At the r²SCAN level, La$_{3}$Sn$_{5}$ (Cmcm) (structure optimized with r2SCAN, axes chosen so that c > a > b) shows a mean Fermi velocity v$_{F}$ of 3.35 ×10⁵ m/s.